ZrVSi2O7 (C2); GGA-PBEsol; cell parameter a: 6.472 angstrom; lattice parameter b: 8.417 angstrom; c-axis length: 4.774 angstrom
CoPt4Ni3Si8 (#6); r2SCAN+rVV10; electronic density of states near the Fermi level (within about 0.4 eV): 0.243 states/eV per atom
V2MoFe (#51); vdW-DF (remark: doubtful: it includes the strain energy of another functional's geometry); enthalpy of formation: -0.10 eV atom⁻¹
W2Ta5Mo (P4/mmm); RPA@r2SCAN; mixing enthalpy with respect to Fm-3m WMo3 and Fm-3m WTa3: -40.46 meV per atom
Y3Au2Ge4(0 1 0) (#12), film thickness 8.7 Å; r²SCAN; average distance from each atom to its closest neighbor: 2.634 angstrom; slab thickness between the outermost nuclei: 6.803 angstrom; smallest interatomic separation: 2.433 angstrom
Cs2BaCdAs2 (P-4m2); PET-OMAD-S+D3(BJ) (machine-learned potential); volume per atom: 34.0 Å3/atom
LaYO3 (#187), neutral vacant lanthanum site, 45-atom simulation cell, with respect to the elemental phases; HSE (remark: doubtful: it includes the strain energy of another functional's geometry); E_form: 12.33 eV
InSiS3, atomically thin sheet; vdW-DF3-opt2; VBM depth below vacuum: 6.53 eV
IrRhNi2 (#119), platinum-on-iridium substitution, 1 out of 9; GGA-PBEsol; electronic density of states near the Fermi level (within about 0.4 eV): 1.376 states/eV per atom
Zr5Pt (#65); vdW-DF-cx; electronic density of states near the Fermi level (within about 0.4 eV): 1.153 states/eV per atom
LiTiP2O7 (#4), neutral vacant oxygen site (site 6 of 7), 44-atom simulation cell, with respect to the elemental phases; MS-PBEl (remark: doubtful: it includes the strain energy of another functional's geometry); E_form: 4.03 eV
CaAuZn2, thin film exposing the (010) face, approximately 10 Å thick, indexed in the ordered unit cell, with Li on the outermost Ca sites; GGA-PBEsol; work function φ: 3.71 eV
ScOCl (#59), atomically thin sheet, 1-layer; HSE06+D3; energy of cleavage: 0.16 J/m^2
ilmenite CdSnO3 (R-3), P substituting for Sn, 1 in 8; PET-OMat-S (machine-learned potential); energy of substitution: 0.02 eV
ilmenite-type ZnSnO3 (#148), titanium-on-tin substitution, 1 out of 8; HSE; energy of substitution: -4.57 eV
Hf3Zn2 (#123); PET-MAD-S 1.6 (machine-learned potential); volume per atom: 18.6 Å3/atom